First-principles data

HSE06 hybrid DFT predicts that α-PbO2-type GeO2 has a calculated band gap of 3.98 eV. Experimentally, GeO2 (rutile, P42/mnm) has a band gap of 4.68 eV.
r2SCAN meta-GGA predicts that HfZrCu(001) [No. 107] has a surface energy of 1.74 J/m².
r2SCAN meta-GGA gives Ta4CN3(310) [No. 221] (remark: perhaps lowered by a distortion) a surface energy of 1.65 J/m².
Boltzmann equation in r2SCAN+rVV10 predicts that K10Cd4Si4S17 [No. 161] (temperature: 300) has a mean width of the phonons, as a share of their frequency, in r2SCAN with dispersion forces at 300 K of 10.3 %.